r2SCAN + SOC gives free carriers (electrons) in scheelite-type calcium molybdenum oxide (space group No. 88) a Seebeck coefficient at 600 K and a carrier concentration of 1e+18 cm⁻³ of -724 μV/K, a Seebeck coefficient at 600 K and a carrier concentration of 1e+19 cm⁻³ of -526 μV/K, a Seebeck coefficient at 600 K and a carrier concentration of 1e+20 cm⁻³ of -329 μV/K and a Seebeck coefficient at 600 K and a carrier concentration of 1e+21 cm⁻³ of -147 μV/K.
r2SCAN + SOC predicts that p-type carriers in ABW-type CsAlSiO4 has a Seebeck coefficient at 600 K and a carrier concentration of 1e+18 cm⁻³ of 804 μV/K, a Seebeck coefficient at 600 K and a carrier concentration of 1e+19 cm⁻³ of 605 μV/K, a Seebeck coefficient at 600 K and a carrier concentration of 1e+20 cm⁻³ of 407 μV/K and a Seebeck coefficient at 600 K and a carrier concentration of 1e+21 cm⁻³ of 209 μV/K.
HSE06 + SOC predicts that free carriers (electrons) in triclinic BaCu2P2S6 (space group No. 2) has a Seebeck coefficient at 600 K and a carrier concentration of 1e+18 cm⁻³ of -660 μV/K, a Seebeck coefficient at 600 K and a carrier concentration of 1e+19 cm⁻³ of -462 μV/K, a Seebeck coefficient at 600 K and a carrier concentration of 1e+20 cm⁻³ of -268 μV/K and a Seebeck coefficient at 600 K and a carrier concentration of 1e+21 cm⁻³ of -97 μV/K.
r2SCAN + SOC gives electrons in BaMg2Si2O7 (space group C2/c) a Seebeck coefficient at 600 K and a carrier concentration of 1e+18 cm⁻³ of -476 μV/K, a Seebeck coefficient at 600 K and a carrier concentration of 1e+19 cm⁻³ of -282 μV/K and a Seebeck coefficient at 600 K and a carrier concentration of 1e+20 cm⁻³ of -113 μV/K.
r2SCAN + SOC gives p-type carriers in rhombohedral Ba2CuO2F (space group No. 166) (remark: The holes are so heavy that they may hop rather than move in bands, which the calculation assumes) a Seebeck coefficient at 600 K and a carrier concentration of 1e+18 cm⁻³ of 882 μV/K, a Seebeck coefficient at 600 K and a carrier concentration of 1e+19 cm⁻³ of 684 μV/K, a Seebeck coefficient at 600 K and a carrier concentration of 1e+20 cm⁻³ of 485 μV/K and a Seebeck coefficient at 600 K and a carrier concentration of 1e+21 cm⁻³ of 285 μV/K.
HSE06 + SOC gives free carriers (electrons) in tetragonal zinc tin diphosphide (space group No. 115) a Seebeck coefficient at 600 K and a carrier concentration of 1e+18 cm⁻³ of -454 μV/K, a Seebeck coefficient at 600 K and a carrier concentration of 1e+19 cm⁻³ of -262 μV/K and a Seebeck coefficient at 600 K and a carrier concentration of 1e+20 cm⁻³ of -108 μV/K.
r2SCAN + SOC gives p-type carriers in hexagonal Ca6GaN5 (space group No. 193) (remark: The undoped crystal's own electrons and holes change the coefficient by 10 μV/K or more up to 10¹⁹ per cm³ at 900 K, and the second set's often at heavier doping and lower temperature too. Those values, of which some even have their sign reversed, hang on the gap, and on giving electrons and holes the same relaxation time. r2SCAN usually makes a gap too narrow. HSE06 gives these bands a gap of 1.63 eV) a Seebeck coefficient at 600 K and a carrier concentration of 1e+18 cm⁻³ of 795 μV/K, a Seebeck coefficient at 600 K and a carrier concentration of 1e+19 cm⁻³ of 598 μV/K, a Seebeck coefficient at 600 K and a carrier concentration of 1e+20 cm⁻³ of 401 μV/K and a Seebeck coefficient at 600 K and a carrier concentration of 1e+21 cm⁻³ of 210 μV/K.
r2SCAN + SOC predicts that free carriers (electrons) in trigonal CaVSbO6 (space group No. 163) has a Seebeck coefficient at 600 K and a carrier concentration of 1e+18 cm⁻³ of -671 μV/K, a Seebeck coefficient at 600 K and a carrier concentration of 1e+19 cm⁻³ of -473 μV/K, a Seebeck coefficient at 600 K and a carrier concentration of 1e+20 cm⁻³ of -277 μV/K and a Seebeck coefficient at 600 K and a carrier concentration of 1e+21 cm⁻³ of -100 μV/K.
r2SCAN + SOC gives electrons in K3LiP2O7 (space group C2221) a Seebeck coefficient at 600 K and a carrier concentration of 1e+18 cm⁻³ of -499 μV/K, a Seebeck coefficient at 600 K and a carrier concentration of 1e+19 cm⁻³ of -304 μV/K and a Seebeck coefficient at 600 K and a carrier concentration of 1e+20 cm⁻³ of -130 μV/K.
r2SCAN + SOC predicts that p-type carriers in monoclinic InSeF (space group No. 12) has a Seebeck coefficient at 600 K and a carrier concentration of 1e+18 cm⁻³ of 661 μV/K, a Seebeck coefficient at 600 K and a carrier concentration of 1e+19 cm⁻³ of 463 μV/K, a Seebeck coefficient at 600 K and a carrier concentration of 1e+20 cm⁻³ of 268 μV/K and a Seebeck coefficient at 600 K and a carrier concentration of 1e+21 cm⁻³ of 87 μV/K.
r2SCAN + SOC gives p-type carriers in monoclinic Sr2ZnPN (space group No. 11) a Seebeck coefficient at 600 K and a carrier concentration of 1e+18 cm⁻³ of 567 μV/K, a Seebeck coefficient at 600 K and a carrier concentration of 1e+19 cm⁻³ of 370 μV/K, a Seebeck coefficient at 600 K and a carrier concentration of 1e+20 cm⁻³ of 183 μV/K and a Seebeck coefficient at 600 K and a carrier concentration of 1e+21 cm⁻³ of 32 μV/K.
r2SCAN + SOC gives holes in LaYO2Se (space group P21/m) a Seebeck coefficient at 600 K and a carrier concentration of 1e+18 cm⁻³ of 630 μV/K, a Seebeck coefficient at 600 K and a carrier concentration of 1e+19 cm⁻³ of 432 μV/K, a Seebeck coefficient at 600 K and a carrier concentration of 1e+20 cm⁻³ of 240 μV/K and a Seebeck coefficient at 600 K and a carrier concentration of 1e+21 cm⁻³ of 81 μV/K.
r2SCAN + SOC predicts that free carriers (electrons) in orthorhombic Mg3ZnO4 (space group No. 47) has a Seebeck coefficient at 600 K and a carrier concentration of 1e+18 cm⁻³ of -444 μV/K, a Seebeck coefficient at 600 K and a carrier concentration of 1e+19 cm⁻³ of -251 μV/K and a Seebeck coefficient at 600 K and a carrier concentration of 1e+20 cm⁻³ of -92 μV/K.
r2SCAN + SOC predicts that free carriers (electrons) in orthorhombic Sr3CaO4 (space group No. 65) has a Seebeck coefficient at 600 K and a carrier concentration of 1e+18 cm⁻³ of -606 μV/K, a Seebeck coefficient at 600 K and a carrier concentration of 1e+19 cm⁻³ of -409 μV/K, a Seebeck coefficient at 600 K and a carrier concentration of 1e+20 cm⁻³ of -220 μV/K and a Seebeck coefficient at 600 K and a carrier concentration of 1e+21 cm⁻³ of -74 μV/K.
HSE06 + SOC predicts that holes in Ca2TiSiO6 (space group Fm-3m) has a Seebeck coefficient at 600 K and a carrier concentration of 1e+18 cm⁻³ of 785 μV/K, a Seebeck coefficient at 600 K and a carrier concentration of 1e+19 cm⁻³ of 587 μV/K, a Seebeck coefficient at 600 K and a carrier concentration of 1e+20 cm⁻³ of 390 μV/K and a Seebeck coefficient at 600 K and a carrier concentration of 1e+21 cm⁻³ of 200 μV/K.
HSE06 + SOC gives free carriers (electrons) in pyrochlore lutetium digermanate (space group No. 227) a Seebeck coefficient at 600 K and a carrier concentration of 1e+18 cm⁻³ of -439 μV/K, a Seebeck coefficient at 600 K and a carrier concentration of 1e+19 cm⁻³ of -246 μV/K and a Seebeck coefficient at 600 K and a carrier concentration of 1e+20 cm⁻³ of -89 μV/K.
HSE06 + SOC predicts that free carriers (electrons) in rhombohedral lithium hydrogen fluoride (space group No. 166) has a Seebeck coefficient at 600 K and a carrier concentration of 1e+18 cm⁻³ of -545 μV/K, a Seebeck coefficient at 600 K and a carrier concentration of 1e+19 cm⁻³ of -348 μV/K, a Seebeck coefficient at 600 K and a carrier concentration of 1e+20 cm⁻³ of -164 μV/K and a Seebeck coefficient at 600 K and a carrier concentration of 1e+21 cm⁻³ of -46 μV/K.
r2SCAN + SOC predicts that electrons in Na2[B(OH)4]Cl (space group P4/nmm) has a Seebeck coefficient at 600 K and a carrier concentration of 1e+18 cm⁻³ of -493 μV/K, a Seebeck coefficient at 600 K and a carrier concentration of 1e+19 cm⁻³ of -298 μV/K and a Seebeck coefficient at 600 K and a carrier concentration of 1e+20 cm⁻³ of -124 μV/K.
HSE06 + SOC predicts that electrons in SrHgO2 (space group R-3m) has a Seebeck coefficient at 600 K and a carrier concentration of 1e+18 cm⁻³ of -706 μV/K, a Seebeck coefficient at 600 K and a carrier concentration of 1e+19 cm⁻³ of -508 μV/K, a Seebeck coefficient at 600 K and a carrier concentration of 1e+20 cm⁻³ of -313 μV/K and a Seebeck coefficient at 600 K and a carrier concentration of 1e+21 cm⁻³ of -136 μV/K.
HSE06 gives electrons in TmBi2O4Br (space group P4/mmm) a Seebeck coefficient at 600 K and a carrier concentration of 1e+18 cm⁻³ of -417 μV/K, a Seebeck coefficient at 600 K and a carrier concentration of 1e+19 cm⁻³ of -226 μV/K and a Seebeck coefficient at 600 K and a carrier concentration of 1e+20 cm⁻³ of -78 μV/K.
r2SCAN + SOC gives electrons in Lu2Ti2O7 (space group C2/m) (remark: The electrons are so heavy that they may hop rather than move in bands, which the calculation assumes) a Seebeck coefficient at 600 K and a carrier concentration of 1e+18 cm⁻³ of -846 μV/K, a Seebeck coefficient at 600 K and a carrier concentration of 1e+19 cm⁻³ of -648 μV/K, a Seebeck coefficient at 600 K and a carrier concentration of 1e+20 cm⁻³ of -450 μV/K and a Seebeck coefficient at 600 K and a carrier concentration of 1e+21 cm⁻³ of -252 μV/K.
r2SCAN + SOC gives p-type carriers in chalcopyrite magnesium silicon diphosphide (space group No. 122) a Seebeck coefficient at 600 K and a carrier concentration of 1e+18 cm⁻³ of 662 μV/K, a Seebeck coefficient at 600 K and a carrier concentration of 1e+19 cm⁻³ of 467 μV/K, a Seebeck coefficient at 600 K and a carrier concentration of 1e+20 cm⁻³ of 294 μV/K and a Seebeck coefficient at 600 K and a carrier concentration of 1e+21 cm⁻³ of 151 μV/K.
r2SCAN + SOC gives electrons in Ba3Sc(CO3)F7 (space group Cmcm) (remark: The electrons are so heavy that they may hop rather than move in bands, which the calculation assumes) a Seebeck coefficient at 600 K and a carrier concentration of 1e+18 cm⁻³ of -818 μV/K, a Seebeck coefficient at 600 K and a carrier concentration of 1e+19 cm⁻³ of -620 μV/K, a Seebeck coefficient at 600 K and a carrier concentration of 1e+20 cm⁻³ of -421 μV/K and a Seebeck coefficient at 600 K and a carrier concentration of 1e+21 cm⁻³ of -219 μV/K.
r2SCAN + SOC gives p-type carriers in tetragonal In2TeS2 (space group No. 109) a Seebeck coefficient at 600 K and a carrier concentration of 1e+18 cm⁻³ of 745 μV/K, a Seebeck coefficient at 600 K and a carrier concentration of 1e+19 cm⁻³ of 547 μV/K, a Seebeck coefficient at 600 K and a carrier concentration of 1e+20 cm⁻³ of 350 μV/K and a Seebeck coefficient at 600 K and a carrier concentration of 1e+21 cm⁻³ of 161 μV/K.
r2SCAN + SOC predicts that holes in InTeBr (space group P21/c) has a Seebeck coefficient at 600 K and a carrier concentration of 1e+18 cm⁻³ of 573 μV/K, a Seebeck coefficient at 600 K and a carrier concentration of 1e+19 cm⁻³ of 377 μV/K, a Seebeck coefficient at 600 K and a carrier concentration of 1e+20 cm⁻³ of 195 μV/K and a Seebeck coefficient at 600 K and a carrier concentration of 1e+21 cm⁻³ of 75 μV/K.
HSE06 + SOC gives free carriers (electrons) in tetragonal TlSb4F13 (space group No. 82) a Seebeck coefficient at 600 K and a carrier concentration of 1e+18 cm⁻³ of -663 μV/K, a Seebeck coefficient at 600 K and a carrier concentration of 1e+19 cm⁻³ of -465 μV/K, a Seebeck coefficient at 600 K and a carrier concentration of 1e+20 cm⁻³ of -275 μV/K and a Seebeck coefficient at 600 K and a carrier concentration of 1e+21 cm⁻³ of -121 μV/K.
HSE06 + SOC gives holes in Ag2BeSnSe4 (space group I-4) a Seebeck coefficient at 600 K and a carrier concentration of 1e+18 cm⁻³ of 636 μV/K, a Seebeck coefficient at 600 K and a carrier concentration of 1e+19 cm⁻³ of 440 μV/K, a Seebeck coefficient at 600 K and a carrier concentration of 1e+20 cm⁻³ of 258 μV/K and a Seebeck coefficient at 600 K and a carrier concentration of 1e+21 cm⁻³ of 123 μV/K.
HSE06 + SOC predicts that p-type carriers in aluminium nitride has a Seebeck coefficient at 600 K and a carrier concentration of 1e+18 cm⁻³ of 647 μV/K, a Seebeck coefficient at 600 K and a carrier concentration of 1e+19 cm⁻³ of 449 μV/K, a Seebeck coefficient at 600 K and a carrier concentration of 1e+20 cm⁻³ of 258 μV/K and a Seebeck coefficient at 600 K and a carrier concentration of 1e+21 cm⁻³ of 121 μV/K.
HSE06 + SOC predicts that p-type carriers in monoclinic Ge2SeS (space group No. 11) has a Seebeck coefficient at 600 K and a carrier concentration of 1e+18 cm⁻³ of 655 μV/K, a Seebeck coefficient at 600 K and a carrier concentration of 1e+19 cm⁻³ of 457 μV/K, a Seebeck coefficient at 600 K and a carrier concentration of 1e+20 cm⁻³ of 265 μV/K and a Seebeck coefficient at 600 K and a carrier concentration of 1e+21 cm⁻³ of 98 μV/K.
r2SCAN + SOC gives free carriers (electrons) in tetragonal Zn2GeSiN4 (space group No. 121) a Seebeck coefficient at 600 K and a carrier concentration of 1e+18 cm⁻³ of -415 μV/K, a Seebeck coefficient at 600 K and a carrier concentration of 1e+19 cm⁻³ of -224 μV/K and a Seebeck coefficient at 600 K and a carrier concentration of 1e+20 cm⁻³ of -77 μV/K.
r2SCAN + SOC predicts that free carriers (electrons) in monoclinic Sc2GeTe4 (space group No. 12) (remark: The undoped crystal's own electrons and holes change the coefficient by 10 μV/K or more up to 10¹⁹ per cm³ at 600 K and up to 10²⁰ at 900 K, and the second set's often at heavier doping and lower temperature too. Those values hang on the gap, and on giving electrons and holes the same relaxation time. r2SCAN usually makes a gap too narrow. HSE06 gives these bands a gap of 0.66 eV) has a Seebeck coefficient at 600 K and a carrier concentration of 1e+18 cm⁻³ of -204 μV/K, a Seebeck coefficient at 600 K and a carrier concentration of 1e+19 cm⁻³ of -378 μV/K, a Seebeck coefficient at 600 K and a carrier concentration of 1e+20 cm⁻³ of -225 μV/K and a Seebeck coefficient at 600 K and a carrier concentration of 1e+21 cm⁻³ of -71 μV/K.
HSE06 + SOC predicts that p-type carriers in monoclinic Sr3La4O9 (space group No. 9) has a Seebeck coefficient at 600 K and a carrier concentration of 1e+18 cm⁻³ of 774 μV/K, a Seebeck coefficient at 600 K and a carrier concentration of 1e+19 cm⁻³ of 575 μV/K, a Seebeck coefficient at 600 K and a carrier concentration of 1e+20 cm⁻³ of 377 μV/K and a Seebeck coefficient at 600 K and a carrier concentration of 1e+21 cm⁻³ of 182 μV/K.